orthorhombic Rh5Ti(100) surface [No. 65], 7.6 Å film by GGA-PBEsol -> computed E_gap 0.0 eV
Ti4TaRu [C2/m], (010) surface, 4.5 Å film by GGA-PBEsol -> computed E_gap 0.0 eV